Simulation summary

Within r²SCAN, Y2LuNi3In3 [Amm2] is found to have an average distance from Lu to its 11 nearest neighbors of 3.064 Å.